First-principles data

NaAsTe (space group R-3) by r²SCAN => shear modulus G 7 GPa, modulus of elasticity in tension 18 GPa
Ni18ZnGa11Al6 (space group Pm) by r²SCAN => shear modulus G 59 GPa, modulus of elasticity in tension 160 GPa
monoclinic Ca2As2O7 (space group C2/c) by r²SCAN => shear modulus G 37 GPa, modulus of elasticity in tension 97 GPa
cubic Na4Cu6ZnP16 (space group I-43m) by PBEsol => shear modulus G 33 GPa, modulus of elasticity in tension 87 GPa
orthorhombic Li3Sr2SbO6 (space group Fddd) by r²SCAN => shear modulus G 40 GPa, modulus of elasticity in tension 103 GPa
PdF2 (space group I4/m) by r²SCAN => shear modulus G 8 GPa, modulus of elasticity in tension 22 GPa
tetragonal Ti2CuHg2 (space group I4/mmm) by r2SCAN+rVV10 => shear modulus G 37 GPa, modulus of elasticity in tension 99 GPa
RbSc7Ta2B16O2 (space group R-3m) by r2SCAN+rVV10 => shear modulus G 172 GPa, modulus of elasticity in tension 401 GPa
monoclinic Bi2MgTe4 (space group C2/m) by r2SCAN+rVV10 => shear modulus G 14 GPa, modulus of elasticity in tension 37 GPa
orthorhombic Al7Zr18N12 (space group Pmma) by PBEsol => shear modulus G 120 GPa, modulus of elasticity in tension 295 GPa
triclinic RbNaLi6Si8O20 (space group P1) by r2SCAN+rVV10 => shear modulus G 29 GPa, modulus of elasticity in tension 72 GPa
Ac2TeS2 (space group P-3m1) by r2SCAN+rVV10 => shear modulus G 24 GPa, modulus of elasticity in tension 63 GPa
tetragonal ScTiPd2Sn2 (space group P-4m2) by LDA => shear modulus G 39 GPa, modulus of elasticity in tension 106 GPa
TiPd2 (space group Immm) by r²SCAN => shear modulus G 55 GPa, modulus of elasticity in tension 150 GPa
tetragonal InBN2 (space group I-42d) by r²SCAN => shear modulus G 125 GPa, modulus of elasticity in tension 318 GPa
cubic Zr3InC (space group Pm-3m) by r²SCAN => shear modulus G 81 GPa, modulus of elasticity in tension 203 GPa
orthorhombic NaLiY14Si16 (space group Pmm2) by r²SCAN => shear modulus G 57 GPa, modulus of elasticity in tension 136 GPa
8H-SiC by r²SCAN => shear modulus G 202 GPa, modulus of elasticity in tension 467 GPa [experimental value: SiC (hexagonal, P63mc): Young's modulus = 448 GPa; SiC (α, P63mc): shear modulus = 191 GPa (polycrystal, dynamic resonance)]
monoclinic TaNi4IrCuTe2 (space group C2/m) by r²SCAN => shear modulus G 56 GPa, modulus of elasticity in tension 145 GPa
MoIr5Pt2 (space group R-3m) by r²SCAN => shear modulus G 153 GPa, modulus of elasticity in tension 398 GPa
cubic CaYNi4 (space group F-43m) by r²SCAN => shear modulus G 44 GPa, modulus of elasticity in tension 117 GPa
monoclinic Pb3Ge2O10 (space group C2/m) by r²SCAN => shear modulus G 76 GPa, modulus of elasticity in tension 199 GPa
hexagonal Tl3Hf4Zr2N4 (space group P-6m2) by r²SCAN => shear modulus G 71 GPa, modulus of elasticity in tension 184 GPa
tetragonal AlTcN2 (space group P-4m2) by r²SCAN => shear modulus G 77 GPa, modulus of elasticity in tension 208 GPa
Na7Li (space group P4/nmm) by r²SCAN => shear modulus G 4 GPa, modulus of elasticity in tension 10 GPa
trigonal HgAs2O6 (space group P-31m) by r2SCAN+D4 => shear modulus G 47 GPa, modulus of elasticity in tension 127 GPa
Fe7Si3O10(OH)8 (space group P1) by r2SCAN+U+rVV10 => shear modulus G 30 GPa, modulus of elasticity in tension 80 GPa
monoclinic GaAl2Se3 (space group C2/m) by r2SCAN+D4 => shear modulus G 15 GPa, modulus of elasticity in tension 37 GPa
monoclinic GaS (space group C2/m) by r²SCAN => shear modulus G 14 GPa, modulus of elasticity in tension 34 GPa
LuPaO4 (space group Pmmn) by r²SCAN => shear modulus G 91 GPa, modulus of elasticity in tension 238 GPa
cubic Pt3Al (space group Pm-3m) by r²SCAN => shear modulus G 101 GPa, modulus of elasticity in tension 266 GPa
WO3 (space group P-3) by r²SCAN => shear modulus G 26 GPa, modulus of elasticity in tension 69 GPa